Compound; Functional; Remark; Point-defect segregation energy from bulk RuAl (negative if exothermic) [eV]
diffusion of the interstitial O along the Σ5 (310)[001] symmetric tilt grain boundary in CsCl-type RuAl; DFT (PBEsol); not checked against measurements; -1.74